The Mg-N pair (Mg_{In}–N_{O}) in c-In₂O₃ (spin-1 defect with charge +2, at the indium site surrounded by 6 oxygen atoms at an average of 2.19 Å, symmetry close to C1) was studied in r2SCAN on HSE06 geometries, where its net spin on all the In atoms equals 0.05 electrons, its net spin on all the Mg atoms equals 0.01 electrons, its net spin on all the N atoms equals 1.22 electrons and its net spin on all the O atoms equals 0.73 electrons.